Simulation summary

Q: What does LDA give for yttrium tritelluride in Cmcm?
A: The density of states within about 0.2 eV of the Fermi level is 0.241 states/eV per atom.

Task: estimate the LDA result for cobalt aluminide in Pmm2 (started as Pmm2).
Answer: density of states within about 0.2 eV of the Fermi level 0.966 states/eV per atom, spin polarisation near the Fermi level -42.35 % and largest spin moment on one atom 1.055 μB